formula; case; method; remark; adlayer formation energy per adsorbate at 6.6/nm², with gas-phase F2 as the reference state [eV]; adlayer formation energy per adsorbate at 8.8/nm², with gas-phase F2 as the reference state [eV]; adlayer formation energy per adsorbate at 13.1/nm², with gas-phase F2 as the reference state [eV]; adlayer formation energy per adsorbate at 15.3/nm², with gas-phase F2 as the reference state [eV]; adlayer formation energy per adsorbate at 17.5/nm², with gas-phase F2 as the reference state [eV]
layer of F adatoms on the Al-terminated (110) face of gamma-phase TiAl; surface cell area 1.37 nm²; RPBE//rev-vdW-DF2; "not checked against measurements; the surface itself rearranges; lies above a mixture of thinner and denser layers in rev-vdW-DF2"; -4.08; -4.00; -4.05; -4.02; -4.04